First-principles data

Crystal; System; Theory; Remark; Al 3p contribution to the orbital occupied by the extra electron in the fragmented anion [%]; Al 3s contribution to the orbital occupied by the extra electron in the fragmented anion [%]; H 1s contribution to the orbital occupied by the extra electron in the fragmented anion [%]; ⟨r²⟩^(1/2) of the extra electron's orbital in the dissociated anion [Å]
gaseous AlH3(OH2); name: aquatrihydridoaluminium; ωB97M-V//ωB97X-D3(BJ); the ion is at best metastable; 78; 12; 6; 2.2